1. NiMnTa4 (I422): r2SCAN closest Mn–Ni contact distance 2.47 Å, closest Ta–Ni contact distance 2.64 Å
2. AuPd3Sr2Ge4 (P-4m2): r2SCAN closest Pd–Ge contact distance 2.53 Å, closest Au–Ge contact distance 2.59 Å, closest Sr–Ge contact distance 3.36 Å
3. Na2Ni(C5O5)2·6H2O (P-1): r2SCAN+U+rVV10 closest H–O contact distance 0.97 Å, closest C–O contact distance 1.23 Å, closest Ni–O contact distance 2.01 Å, closest Na–O contact distance 2.33 Å
4. C2H3AgN3O4Re (P-1): r2SCAN+rVV10 closest N–H contact distance 1.03 Å, closest C–H contact distance 1.08 Å, closest C–N contact distance 1.31 Å, closest O–H contact distance 1.72 Å, closest Re–O contact distance 1.72 Å, closest Ag–N contact distance 2.12 Å
5. PrLaH2Cl4 (P-6m2): r2SCAN+rVV10 closest La–H contact distance 2.31 Å, closest Pr–H contact distance 2.31 Å, closest Pr–Cl contact distance 2.91 Å, closest La–Cl contact distance 2.92 Å
6. Cr2Zr (Cmcm): r2SCAN shortest Cr–Cr distance 2.50 Å, closest Zr–Cr contact distance 2.90 Å
7. C19H13ClF2N2O2 (P-1): r2SCAN+rVV10 closest C–Cl contact distance 1.73 Å
8. AuMo2Hf3 (P4/mmm): r2SCAN closest Hf–Mo contact distance 2.81 Å, closest Hf–Au contact distance 2.96 Å
9. Sr3In3Al2 (C2/m): r2SCAN shortest Al–Al distance 2.78 Å, closest In–Al contact distance 2.82 Å, closest Sr–Al contact distance 3.30 Å, closest Sr–In contact distance 3.42 Å
10. La6As2Te3S (C2/m): r2SCAN+rVV10 closest La–S contact distance 2.96 Å, closest La–As contact distance 3.02 Å, closest La–Te contact distance 3.25 Å
11. TlAgRuF6 (C2): r2SCAN closest Ru–F contact distance 1.92 Å, closest Ag–F contact distance 2.39 Å, closest Tl–F contact distance 2.73 Å
12. LaSrON (Pbcm): r2SCAN closest La–N contact distance 2.44 Å, closest La–O contact distance 2.46 Å, closest Sr–O contact distance 2.47 Å
13. CrCuCaTe3 (P2_1/m): r2SCAN+rVV10 shortest Cu–Cu distance 2.58 Å, closest Cu–Te contact distance 2.64 Å, closest Cr–Te contact distance 2.74 Å, closest Ca–Te contact distance 3.18 Å
14. ZnTi2N (R-3m): r2SCAN closest Ti–N contact distance 2.07 Å, closest Ti–Zn contact distance 2.79 Å
15. PtPd4Ba8 (R-3m): r2SCAN closest Ba–Pd contact distance 3.15 Å, closest Ba–Pt contact distance 3.20 Å
16. Pu2InBa3O9 (P-3m1): r2SCAN closest Pu–O contact distance 2.14 Å, closest In–O contact distance 2.16 Å, closest Ba–O contact distance 2.98 Å
17. GaMnSr2O5 (Fmmm): r2SCAN+U closest Ga–O contact distance 1.84 Å, closest Mn–O contact distance 1.90 Å, closest Sr–O contact distance 2.39 Å
18. Hf2MgRb2O6 (R-3): r2SCAN closest Hf–O contact distance 2.06 Å, closest Mg–O contact distance 2.15 Å, closest Rb–O contact distance 2.86 Å
19. HfMgLi2O4 (I-4m2): r2SCAN closest Hf–O contact distance 2.06 Å, closest Li–O contact distance 2.09 Å, closest Mg–O contact distance 2.10 Å
20. Pd15P2 (R-3): r2SCAN closest Pd–P contact distance 2.25 Å, shortest Pd–Pd distance 2.67 Å
21. Mn2Ca3O6 (I4/mmm): r2SCAN+U closest Mn–O contact distance 1.88 Å, closest Ca–O contact distance 2.22 Å
22. TiFeSi2 (Immm): r2SCAN closest Fe–Si contact distance 2.28 Å, closest Ti–Si contact distance 2.58 Å
23. K5UBr8 (I-4): r2SCAN+U closest U–Br contact distance 3.03 Å, closest K–Br contact distance 3.23 Å
24. Al2BaLi2Ge2 (R-3m): r2SCAN closest Al–Ge contact distance 2.64 Å, closest Li–Ge contact distance 2.67 Å, closest Ba–Ge contact distance 3.37 Å
25. Ni2ZnAgF8 (C2/m): r2SCAN+U closest Ni–F contact distance 1.95 Å, closest Zn–F contact distance 1.96 Å, closest Ag–F contact distance 2.11 Å
26. Ru2CeP2 (I4/mmm): r2SCAN closest Ru–P contact distance 2.35 Å, closest Ce–P contact distance 3.14 Å
27. VMgCsO4 (P2_1/m): r2SCAN closest V–O contact distance 1.66 Å, closest Mg–O contact distance 1.94 Å, closest Cs–O contact distance 2.95 Å
28. AlCu2 (P-3m1): r2SCAN closest Cu–Al contact distance 2.48 Å, shortest Cu–Cu distance 2.53 Å
29. Yb2KF7 (Cmmm): r2SCAN closest Yb–F contact distance 2.14 Å, closest K–F contact distance 2.96 Å
30. Zn16PdCa2 (R3m): r2SCAN shortest Zn–Zn distance 2.54 Å, closest Pd–Zn contact distance 2.60 Å, closest Ca–Zn contact distance 3.09 Å, closest Ca–Pd contact distance 3.10 Å
31. BiSc6O12 (R-3): r2SCAN closest Sc–O contact distance 2.06 Å, closest Bi–O contact distance 2.08 Å
32. C5H7Cl2N5O (Pnma): r2SCAN+rVV10 closest H–N contact distance 1.02 Å, closest C–H contact distance 1.08 Å, closest C–O contact distance 1.22 Å, closest C–N contact distance 1.31 Å, shortest C–C distance 1.37 Å, closest H–Cl contact distance 2.00 Å